{"formula": "Cr lattice diffusion in face-centred cubic Au", "xc": "PBEsol", "remark": "the same calculation in r2SCAN missed its lab check", "energy of the substitutional Cr above the most stable state of Cr there [eV]": 0.00, "energy of the pair of substitutional Cr and a vacancy on Au sites above the most stable state of Cr there [eV]": 0.59}